Computed values

We ran DFT-r2SCAN on P substituting for Al in alpha-aluminium oxide (charge 0, C3 symmetry, atom: the defect's P, with 3 O as neighbours) and found that its maximum eigenvalue of the atom's 3×3 on-site Hessian block (all other atoms frozen) is 24.5 eV/Å², its self-force constant along the middle principal axis with the rest of the lattice frozen is 23.2 eV/Å² and its on-site force constant along the softest direction (all other atoms fixed) is 23.2 eV/Å².

When a Be interstitial in c-elemental silicon (charge +2, Td symmetry, atom: the defect's Be, with 10 Si as neighbours) is calculated with DFT-r2SCAN, the maximum eigenvalue of the atom's 3×3 on-site Hessian block (all other atoms frozen) is 1.85 eV/Å², the self-force constant along the middle principal axis with the rest of the lattice frozen is 1.82 eV/Å² and the on-site force constant along the softest direction (all other atoms fixed) is 1.80 eV/Å².

When N substituting for O next to In substituting for Hf in baddeleyite-type hafnium dioxide (charge +3, at a 3-fold site of O, C1 symmetry, atom: the defect's N, with 2 O and 2 Hf as neighbours) is calculated with DFT-r2SCAN, the maximum eigenvalue of the atom's 3×3 on-site Hessian block (all other atoms frozen) is 42.3 eV/Å², the self-force constant along the middle principal axis with the rest of the lattice frozen is 28.5 eV/Å² and the on-site force constant along the softest direction (all other atoms fixed) is 5.14 eV/Å².

When Al on Si's site next to B on Si's site in 4H-SiC (space group P63mc) (4H polytype, charge 0, Cs symmetry, atom: the defect's B, with 3 C as neighbours) is calculated with DFT-r2SCAN (remark: the structure may be metastable in r2SCAN), the maximum eigenvalue of the atom's 3×3 on-site Hessian block (all other atoms frozen) is 24.0 eV/Å², the self-force constant along the middle principal axis with the rest of the lattice frozen is 19.3 eV/Å² and the on-site force constant along the softest direction (all other atoms fixed) is 8.76 eV/Å².

We ran DFT-r2SCAN on Si substituting for Ga next to Si substituting for Ga in InGaZnO$_{4}$ (indium gallium zinc oxide) (space group P2/m) (Ga and Zn ordered in rows, charge +2, Ci but nearly C2h symmetry, atom: the other of the defect's two Si, with 4 O as neighbours) and found that its maximum eigenvalue of the atom's 3×3 on-site Hessian block (all other atoms frozen) is 46.1 eV/Å², its self-force constant along the middle principal axis with the rest of the lattice frozen is 41.3 eV/Å² and its on-site force constant along the softest direction (all other atoms fixed) is 33.9 eV/Å².

We ran DFT-r2SCAN on C substituting for Si next to Al substituting for Si in beta-trisilicon tetranitride (charge 0, C1 symmetry, atom: the defect's C, with 3 N as neighbours) and found that its maximum eigenvalue of the atom's 3×3 on-site Hessian block (all other atoms frozen) is 55.6 eV/Å², its self-force constant along the middle principal axis with the rest of the lattice frozen is 47.8 eV/Å² and its on-site force constant along the softest direction (all other atoms fixed) is 17.2 eV/Å².

When N substituting for O next to F substituting for O in ordered Hf$_{0.5}$Zr$_{0.5}$O$_{2}$ (space group Pc) (polar orthorhombic phase, Hf and Zr in alternate (001) planes, charge +2, at a 3-fold site of O, C1 symmetry, atom: the defect's F, with 2 Hf, 1 Zr and 2 O as neighbours) is calculated with DFT-r2SCAN (remark: the structure may be metastable in r2SCAN), the maximum eigenvalue of the atom's 3×3 on-site Hessian block (all other atoms frozen) is 13.1 eV/Å², the self-force constant along the middle principal axis with the rest of the lattice frozen is 6.62 eV/Å² and the on-site force constant along the softest direction (all other atoms fixed) is 3.97 eV/Å².

When interstitial O next to a H interstitial in low quartz (silicon dioxide) (charge -1, C1 symmetry, atom: the defect's O, with 2 Si as neighbours) is calculated with DFT-r2SCAN, the maximum eigenvalue of the atom's 3×3 on-site Hessian block (all other atoms frozen) is 54.5 eV/Å², the self-force constant along the middle principal axis with the rest of the lattice frozen is 16.4 eV/Å² and the on-site force constant along the softest direction (all other atoms fixed) is 7.21 eV/Å².

We ran DFT-r2SCAN on interstitial O in bixbyite indium sesquioxide (charge +2, C1 symmetry, atom: the defect's O, with 2 O and 1 In as neighbours) and found that its maximum eigenvalue of the atom's 3×3 on-site Hessian block (all other atoms frozen) is 31.5 eV/Å², its self-force constant along the middle principal axis with the rest of the lattice frozen is 20.8 eV/Å² and its on-site force constant along the softest direction (all other atoms fixed) is 3.75 eV/Å².

We ran DFT-r2SCAN on Ti substituting for Zr next to C substituting for O in monoclinic zirconium oxide (space group P2$_{1}$/c) (charge +2, at a 3-fold site of O, C1 symmetry, atom: the defect's C, with 2 O, 1 Ti and 2 Zr as neighbours) and found that its maximum eigenvalue of the atom's 3×3 on-site Hessian block (all other atoms frozen) is 28.3 eV/Å², its self-force constant along the middle principal axis with the rest of the lattice frozen is 20.5 eV/Å² and its on-site force constant along the softest direction (all other atoms fixed) is 11.8 eV/Å².

We ran DFT-r2SCAN on O on N's site next to interstitial H in Si2N2O (space group Cmc21) (charge 0, C1 symmetry, atom: the defect's O, with 2 Si as neighbours) and found that its maximum eigenvalue of the atom's 3×3 on-site Hessian block (all other atoms frozen) is 48.6 eV/Å², its self-force constant along the middle principal axis with the rest of the lattice frozen is 17.8 eV/Å² and its on-site force constant along the softest direction (all other atoms fixed) is 6.21 eV/Å².

We ran DFT-r2SCAN on a H interstitial next to Ti substituting for Al in wurtzite aluminium nitride (space group P6$_{3}$mc) (charge 0, Cs symmetry, atom: the defect's H, with 1 Ti and 2 Al as neighbours) and found that its maximum eigenvalue of the atom's 3×3 on-site Hessian block (all other atoms frozen) is 12.2 eV/Å², its self-force constant along the middle principal axis with the rest of the lattice frozen is 7.64 eV/Å², its on-site force constant along the softest direction (all other atoms fixed) is 5.63 eV/Å² and its ΔZPE (H − D, harmonic approximation) is 81 meV.

We ran DFT-r2SCAN on interstitial N next to Ge substituting for Ga in wurtzite gallium(III) nitride (space group P6$_{3}$mc) (charge 0, Cs symmetry, atom: the defect's N, with 1 N and 2 Ga as neighbours) and found that its maximum eigenvalue of the atom's 3×3 on-site Hessian block (all other atoms frozen) is 34.3 eV/Å², its self-force constant along the middle principal axis with the rest of the lattice frozen is 34.0 eV/Å² and its on-site force constant along the softest direction (all other atoms fixed) is 6.22 eV/Å².

When a H interstitial next to B substituting for Ga in zinc-blende gallium(III) arsenide (charge 0, C3v symmetry, atom: the defect's B, with 1 H and 3 As as neighbours) is calculated with DFT-r2SCAN, the maximum eigenvalue of the atom's 3×3 on-site Hessian block (all other atoms frozen) is 20.9 eV/Å², the self-force constant along the middle principal axis with the rest of the lattice frozen is 11.0 eV/Å² and the on-site force constant along the softest direction (all other atoms fixed) is 10.9 eV/Å².

We ran DFT-r2SCAN on a H interstitial next to Fe substituting for Ga in monoclinic gallia (charge +1, at a 6-fold site of Ga, Cs symmetry, atom: the defect's H, with 1 O as neighbours) and found that its maximum eigenvalue of the atom's 3×3 on-site Hessian block (all other atoms frozen) is 15.2 eV/Å², its self-force constant along the middle principal axis with the rest of the lattice frozen is 6.93 eV/Å², its on-site force constant along the softest direction (all other atoms fixed) is 6.34 eV/Å² and its ΔZPE (H − D, harmonic approximation) is 83 meV.

When an Y vacancy defect next to Si substituting for Y in cubic yttrium(III) oxide (space group Ia$\bar{3}$) (charge -2, C1 symmetry, atom: the defect's Si, with 4 O as neighbours) is calculated with DFT-r2SCAN, the maximum eigenvalue of the atom's 3×3 on-site Hessian block (all other atoms frozen) is 42.6 eV/Å², the self-force constant along the middle principal axis with the rest of the lattice frozen is 34.0 eV/Å² and the on-site force constant along the softest direction (all other atoms fixed) is 31.7 eV/Å².